Simulation summary

## Nb3Al (Pm-3n), freestanding 0.42-nm-diameter nanowire oriented along the [100] direction, 4-atom AlNb3 repeat unit
r2SCAN meta-GGA results
remark: this method missed its lab check on elements' work functions; counted from a Fermi level inside its gap
Φ: 3.81 eV

## α-cristobalite SiO2(101) with 4.9 single silanols per nm², reaction O-VOCl2* + NH3 → O-VOCl(NH2)* + HCl (co-reactant's ligand exchange; following O-H* + VOCl3 → O-VOCl2* + HCl; the grafted V is bonded to one O of the surface), 1.63 nm² cell
r2SCAN+rVV10 results
formed V-N bond length in the final state (FS): 1.83 Å
formed H-O bond length in the final state (FS): 0.97 Å

## Ge, substitutional antimony dopant complexed with hydrogen at an interstitial site, at the measured lattice, charge 0, atom: Sb with 4 Ge at 2.62 to 3.03 Å, part of the defect
PBEsol ΔSCF on r2SCAN geometries results
remark: such values missed their lab check, which had only other elements; one k-point can split like atoms by about 0.3 eV
Sb 3d core-level binding energy shift relative to substitutional Sb on the Ge site in charge state +1: -0.72 eV

## tetragonal rutile SnO2, ruthenium atom occupying a tin lattice site, charge +1, spin 3/2, about D2h symmetry, nucleus: O with 3 Sn at 2.04 to 2.08 Å, 3.79 Å from the atom with the most spin, mean of 4 alike
HSE06 hybrid DFT results
site-projected net spin of p character (PAW sphere): 0.011 electrons

## Cl diffusion along the coincidence interface of Rh(111) with TiN(001), 16:11 coincidence cell, rotation angle 4.3°, TiN strained by 2.4% and -0.8%
r2SCAN meta-GGA results
remark: this method missed its lab check; an idealized interface
relative stability of substitutional Cl (energy above the lowest-energy Cl state there): 0.00 eV
ΔE(Cl_Rh–V_Rh) vs. the lowest-energy Cl configuration there: 0.02 eV

## Si-O bond-breaking step in wet etching of SiO2 (modeled by the Si(OH)2F-OSiH3 cluster) by liquid water, 1 extra explicit H2O, pure water, associative mechanism
ωB97M-V/C-PCM//B3LYP-D4 results
remark: this method missed its lab check
ΔG‡(25 °C, largest rise from reactants or any earlier minimum): 86.7 kJ mol⁻¹
log10 of the Eyring rate constant per bond (s⁻¹) in pure water at 25 °C: -2.4

## V_O + H near the interface of m-HfO2(001) on amorphous SiO2, m-HfO2 side of interface 2, defect-interface separation 0.8 Å
r2SCAN meta-GGA results
remark: one site in one model; the defect moves or rebonds away from this site; the passivant doesn't stay bonded at the defect; includes a wider rearrangement of the stack; its depth differs with its charge; not checked against measurements
binding energy (positive if bound) relative to a free H atom (Fermi level at the VBM of monoclinic HfO2): 4.45 eV

## surface reaction SiH2I2* → SiHI2* + H* on CoSi (100), Co/Si-terminated, carrying 1.9 EtCp per nm² beforehand, periodic surface cell of 1.56 square nanometres
r2SCAN+rVV10//rev-vdW-DF2 results
remark: the same calculation in rev-vdW-DF2 missed its lab check on clean surfaces' barriers; it may split as it lands; the slab's lower magnetic state isn't used
intrinsic activation energy of the surface step, from the adsorbed reactant: 0.24 eV